* rhombohedral TiBi2RuO6 (space group R3, No. 146): GGA-PBEsol density 9.297 g/cm³, mean distance to the nearest neighbour 2.055 Å, lattice constant a 5.714 Å, lattice constant c 12.56 Å, mean distance from the Ru site to its 6 nearest neighbours 2.075 Å